First-principles data

Calculations on the lithium-titanium pair (Liᵢ–Ti(Hf)) in monoclinic HfO₂ (space group #14) (charge +1, atom: Li with 5 O at 1.84 to 2.13 Å, 1 Ti at 2.37 Å and 2 Hf at 2.65 to 2.84 Å, part of the defect) with HSE06 ΔSCF on r²SCAN geometries (remark: such values missed their lab check, which had only other elements) yield a Li 1s binding energy minus that of lithium substituting for hafnium in charge state -3 of 0.95 eV.
With HSE06 ΔSCF on r²SCAN geometries, we obtain for the phosphorus-lithium pair (P(N)–Li(Ga)) in wurtzite GaN (space group #186) (charge -2, atom: Li with 3 N at 2.00 Å and 1 P at 2.23 Å, part of the defect) (remark: such values missed their lab check, which had only other elements) a Li 1s binding energy minus that of lithium substituting for gallium in charge state -2 of -0.02 eV.